Computed values

With r2SCAN on HSE06 geometries, we obtain for a F dopant on a C site in zinc blende SiC (3C polytype, charge +2, spin 1/2, about C3v symmetry, nucleus: C with 4 Si at 1.87 to 1.89 Å, 4.53 Å from the atom with the most spin, mean of 3 alike) (remark: probably depends on the cell's size) a spin density integrated over the atom's Voronoi cell of 0.005 electrons.
Calculations on gaseous CFCl⁺ (doublet, cation of: chlorofluoromethylene) with ωB97X-D3(BJ) yield a distance between C and F of 1.229 Å, a distance between C and Cl of 1.586 Å and a bond angle ∠(Cl–C–F) of 129 deg.
With ωB97M-V//ωB97X-D3(BJ), we obtain for gaseous Ni(CO)3(PF3) (name: tricarbonyl(trifluorophosphine)nickel) (remark: not checked against measurements) an adiabatic electron affinity EA_ad of 0.13 eV and a VDE of the anion of 2.62 eV.
With HSE06+rVV10 on r2SCAN+rVV10 geometries, we obtain for an isolated Re atom on suspended single-layer h-BN containing a hexavacancy whose 6 edge atoms are each passivated by one H (adatom at its adsorption site, supercell with 72 sheet atoms) an absolute HOMO level on the vacuum scale, atom side of -5.06 eV and an absolute LUMO level on the vacuum scale, atom side of -2.77 eV.
With PBEsol ΔSCF on r2SCAN+rVV10 geometries, we obtain for a Cl atom (bonded to W, and to Ru of the surface; one of 4 alike) of intact adsorbed WCl5 on bare (110) face of RuAl (areal coverage of 1.00 per square nanometer) (remark: not checked against measurements; at best metastable, as a reacted form is lower) a Cl 2p3/2 binding energy plus the adsorbate-free surface's work function minus the 2p3/2 binding energy of Cl bonded to H in gaseous HCl of -3.95 eV.
Calculations on the gas-phase reaction MoOF4 + cyclo[OSiH2OSiH2] → MoO(OSiH2OSiH2F)F3 (second reactant: a molecular model of a siloxane ring of two Si; surface modeled: silica) with transition-state theory with Eckart tunneling on CCSD(T)//ωB97X-D3(BJ) (remark: not checked against measurements; overstated, as the saddle lies below the reactants; its basis overbinds saddles with such heavy atoms, so the barrier is probably too low) yield a base-10 logarithm of the limiting high-pressure rate constant k_∞ in cm³ molecule⁻¹ s⁻¹ at 100 °C of -9.7, a base-10 logarithm of the limiting high-pressure rate constant k_∞ in cm³ molecule⁻¹ s⁻¹ at 200 °C of -10.4, a base-10 logarithm of the limiting high-pressure rate constant k_∞ in cm³ molecule⁻¹ s⁻¹ at 300 °C of -11.0 and a base-10 logarithm of the limiting high-pressure rate constant k_∞ in cm³ molecule⁻¹ s⁻¹ at 400 °C of -11.5.
With RPBE//rev-vdW-DF2, we obtain for the reaction RhH(PF3)4(g) + 1/3 CH3CH2I(g) → Rh(s) + 4 PF3(g) + 1/6 I2(g) + 2/3 CH4(g) (remark: this method missed its lab check, putting depositions too far uphill) a ΔE_elec of reaction of 1.07 eV, a reaction free energy at 200 °C with each gas at 1 bar of -1.69 eV, a reaction free energy at 300 °C with each gas at 1 bar of -2.22 eV and a reaction free energy at 400 °C with each gas at 1 bar of -2.73 eV.
With LAK on r2SCAN+rVV10 geometries, we obtain for 2H-MoSe2 (P63/mmc) with Nb on 4.17% of the Mo sites (6.7×10²⁰ cm⁻³) (bulk layered crystal, periodic array of neutral dopants, at the undoped r2SCAN+rVV10 lattice, no spin-orbit coupling) (remark: not checked against measurements; the sampled k-points may miss some valleys) a hole Fermi energy measured down from the top of the valence band of 0.256 eV and a CBM position above E_F of 1.282 eV.
Calculations on layered hexagonal (held flat) AlN with O on 6.25% of the anion sites and compensating vacancies on 2.08% of the cation sites (stress-free, Al47N45O3 cell) with DFT (r2SCAN) (remark: not checked against measurements) yield an energy referenced to the wurtzite polymorph of 208.6 meV per formula unit.
Calculations on the gas-phase dissociation HfBr(NMe2)3 → HfBr(NMe2)2 + NMe2 with r2SCAN-D4//ωB97X-D3(BJ) (remark: not checked against measurements) yield a BDE(0 K) of 3.99 eV.
With optB88-vdW//rev-vdW-DF2, we obtain for dissociation of adsorbed SiF2I2 into SiF2I* and I* on Si-terminated CoSi2(111) (remark: the same calculation in rev-vdW-DF2 missed its lab check) an activation barrier relative to the adsorbed reactant of 0.50 eV and an apparent activation energy relative to the gas-phase reactant of -0.09 eV.
With hybrid DFT (HSE06), we obtain for a Ni dopant on a B site in c-BN (lowest-energy configuration for each charge state) (remark: not checked against measurements) a (1+/0) defect level above the top of the valence band of 0.15 eV, a linear pressure coefficient of ε(+1/0) − E_VBM of 3 meV/GPa and a rate of change with pressure of E_C − E_T for the (+1/0) level of 0 meV/GPa.
Calculations on the band of the symmetric C-H stretch of CH3 bonded to C (one mode per cell) at the reacting site after the step O-H* + ZnEt2 → O-ZnEt* + C2H6 on hydroxylated monoclinic HfO2(-111) with terminal and bridging OH densities of 2.3 and 2.3 nm⁻² respectively (cell covering 1.3 square nanometres) with rev-vdW-DF2 (remark: the product may have lower forms) yield a mean bond length ⟨r⟩ of the stretching bonds of 1.105 Å.
Calculations on the reaction SiH2I2* → SiH2I* + I* on Si/Ti-terminated C54-TiSi2(131) (axes a < b < c) with optB88-vdW//rev-vdW-DF2 (remark: not checked against measurements; an adsorbate has partly split) yield a reaction energy with each species adsorbed separately of -1.10 eV.
Calculations on a ferroelectric o-phase (Pca21) Hf0.5Zr0.5O2 (001) layer between two grounded Ag (111) contacts (single-domain ordered-alloy film of 8 cation layers, abrupt interfaces, fcc-Ag coherently strained to the film, cubic fluorite as the polarization reference) with PBEsol on r2SCAN+rVV10 geometries (remark: the same calculation in HSE06 missed its lab check) yield an electron barrier Φ_e at the interface with negative bound polarization charge of 1.66 eV, an electron Schottky barrier height with polarization pointing toward the interface of 1.82 eV, a hole barrier height for polarization directed away from the interface of 2.38 eV and a hole injection barrier at the electrode to which the polarization points of 2.23 eV.
Calculations on Mg and Ta co-doped wurtzite AlN (25% and 12.5% of cation sites, respectively) ((0001) film, 0% biaxial strain, one Al30Mg12Ta6N48 SQS) with DFT-PBEsol (remark: not checked against measurements) yield a unit-cell parameter a of 3.226 Å and a c-axis lattice parameter of 5.053 Å.
Calculations on a Ga atom (neighbours O at 1.85, 1.91, 1.92 and 2.03 Å; H at 1.87 Å; nearest metal Ga at 2.86 Å; 1.87 Å from the defect) at an O vacancy holding two H (charge +1; as H2; the missing O was bonded to 1 In and 2 Ga; nearest metals Ga at 2.1 Å, In at 2.5 Å, Ga at 2.6 Å, Ga at 2.9 Å and Ga at 3.4 Å) in amorphous In-Ga-Zn oxide (In:Ga:Zn = 1:4:1) with LAK on r2SCAN geometries (remark: a learned potential made the glass; this form is never the stable one in HSE06) yield a l = 0 component of the spin population in the atom's PAW augmentation sphere of 0.030 electrons, a p-projected spin density integrated over the atomic PAW sphere of 0.055 electrons and a local d spin magnetization in the PAW sphere of 0.017 electrons.
With hybrid DFT (HSE06), we obtain for the N vacancy in beta-Si3N4 (space group #176) (charge 0, spin 1/2, on the N site with 3 Si at a mean 1.73 Å, about Cs symmetry, nucleus: Si with 3 N at 1.73 to 1.74 Å, with the most spin) (remark: the isotropic part lacks core polarization) a ²⁹Si isotropic hyperfine coupling constant of -796 MHz and a ²⁹Si anisotropic hyperfine parameter b (with A∥ = a + 2b) of -49.5 MHz.
Calculations on vacant O site near the boundary between non-crystalline HfO2 and non-crystalline SiO2 (site in the amorphous HfO2 film, 5.5 Å off interface 1, CN = 3 (Hf)) with TASK (remark: one site in one model; shallow levels aren't counted; a lower structure may be missing) yield a stable charge state at the a-HfO2 VBM of 2 e and an equilibrium defect charge in the n-type limit, E_F = E_C of amorphous HfO2 of 0.00 e.
With DFT (LDA), we obtain for bilayer H-MoTe2 with 3R-type AbA BcB stacking (out-of-plane pressure of 8 GPa, stacking labeled bottom to top, anions in uppercase) (remark: not checked against measurements) an interlayer spacing d (between the facing atomic planes) of 2.802 Å, a potential step (top vacuum minus bottom vacuum) of -138.0 mV, an interlayer shear mode (SM) frequency for rigid layers of 33.8 1/cm, an interlayer breathing frequency ω_LB in the rigid-layer model of 53.3 1/cm, a splitting between the two highest valence bands at K of 194 meV and a ⟨φ⟩_top − ⟨φ⟩_bottom (layer averages of the electrostatic potential at the atoms) of -128.7 mV.
Calculations on Fe on Ge's site in alpha-quartz GeO2 (space group P3121) with DD-RSH-CAM (remark: this method missed its lab check) yield a lowest stable defect charge state of -1 e.
Calculations on the reaction [C5H9O2]* + Ru(EtCp)2 → EtCp* + [C5H9O2]Ru(EtCp) (Ru(EtCp)2 = bis(ethylcyclopentadienyl)ruthenium) at a full inhibitor layer of pivalic acid (bound by tBuCOOH + OH* → C5H9O2* + H2O; 2.8 per nm²) on amorphous SiO2 with 4.1 OH per nm² (1.45 nm² cell, gas at 10 Pa) with transition-state theory on optB88-vdW//r2SCAN+rVV10 (remark: not checked against measurements; from a constrained structure, not a true saddle; one patch of a glass that a learned potential made; the final products' energy is unknown; the slab has a lower form; with estimated vibrations) yield a log10(r_net / s⁻¹) per site at 150 °C, competing reactions neglected of -46.7, a log10(r_net / s⁻¹) per site at 250 °C, competing reactions neglected of -38.4 and a log10(r_net / s⁻¹) per site at 350 °C, competing reactions neglected of -32.8.
With RPBE on r2SCAN geometries, we obtain for Mn diffusion by exchange with a vacancy in AlNi (space group #221) (on the Al sublattice, in a pair with one Al vacancy) (remark: not checked against measurements) a solute–vacancy binding energy (positive = attractive) of 0.01 eV.
Calculations on a Zn atom (bonded to 4 O; 3.24 Å from the defect) at interstitial H (charge -1; as H on metal; nearest metals Zn at 1.7 Å, Ga at 1.8 Å, Zn at 2.2 Å, Ga at 2.9 Å and Ga at 3.1 Å) in amorphous InGaZnO4 with a low mass density of 5.53 g cm⁻³ with DFT (r2SCAN) (remark: such values missed their lab check; a learned potential made the glass; usually not the lowest form at this charge) yield a ⁶⁷Zn quadrupole coupling C_Q (eQV_zz/h) of 29.8 MHz and a quadrupole asymmetry parameter η of 0.24.
Calculations on L12 ScPt3 (space group Pm-3m) with RPBE yield an a-axis lattice constant of 4.033 Å. Experiment gives ScPt3 (Pm-3m) a = 3.954 Å (Cu3Au type).
With DFT (r2SCAN), we obtain for an O atom (neighbours Zn at 1.92 Å (which has 4 O), Zn at 1.94 Å (4 O), In at 2.20 Å (4 O), In at 2.30 Å (6 O); 2.79 Å from the defect) at an O vacancy (charge +1; the missing O was bonded to 1 In, 1 Ga and 2 Zn; nearest metals Ga at 1.9 Å, In at 2.0 Å, Zn at 2.0 Å, Zn at 2.8 Å and Zn at 2.9 Å) in amorphous In-Ga-Zn-O (In:Ga:Zn = 5:1:6) (remark: a learned potential made the glass; it may ionize in a larger cell; this form is never the stable one in HSE06) a l = 0 component of the spin population in the atom's PAW augmentation sphere of 0.004 electrons and a p-projected spin density integrated over the atomic PAW sphere of 0.040 electrons.
With B3LYP-D4/C-PCM, we obtain for the aqueous cleavage of the Si-N bond of Si(NHSiH3)3-NH2 (a cluster model of silicon nitride) by NH2OH (by its O) (plus 3 explicit H2O, etchant conc. 1 M, proceeding associatively) (remark: this method missed its lab check; ωB97M-V's Si-N barriers are far below those from measured etch rates) a Gibbs energy change at 25 °C on going from the structure at the foot of the ωB97M-V barrier to the one at its top of 73.7 kJ/mol.
Calculations on HfCl4(ads) on TiN(111) with NH termination, one NH on every next nitrogen lattice site (adsorbed without dissociation, 1.08/nm²) with RPA@PBEsol//r2SCAN+rVV10 (remark: not checked against measurements; an idealized termination) yield an adsorption energy, negative when adsorption is favourable of -1.37 eV.
With r2SCAN on HSE06 geometries, we obtain for the Sn vacancy in rutile SnO2 (charge -3, spin 1/2, about C1 symmetry, nucleus: Sn with 6 O at 2.04 to 2.08 Å, 3.97 Å from the atom with the most spin) a spin density integrated over the atom's Voronoi cell of -0.001 electrons.
Calculations on the water-solvated [ReO3F(H2O)2] complex (geometry: octahedral, multiplicity: 1) with ωB97M-V/SMD//B3LYP-D4 with 12 explicit outer waters yield a summed IAO partial charge of the outer waters of 0.23 e.
With optB88-vdW//rev-vdW-DF2, we obtain for SiBr2N(CH3)2 adsorbed on Si-terminated tetragonal WSi2(112) (remark: the same calculation in rev-vdW-DF2 missed its lab check) a formation energy, gas references CH4, NH3, SiH4, HBr and H2 of -2.10 eV.
Calculations on Al(N(CH3)2)2(MeCp) adsorbed on Al/Sc-terminated Al3Sc(111) with r2SCAN+rVV10//rev-vdW-DF2 (remark: the same calculation in rev-vdW-DF2 missed its lab check on binding energies) yield a ΔG_ads (harmonic approximation, 200 °C, 10 Pa) of -0.56 eV, a ΔG_ads (harmonic approximation, 300 °C, 10 Pa) of -0.21 eV and a ΔG_ads (harmonic approximation, 400 °C, 10 Pa) of 0.13 eV.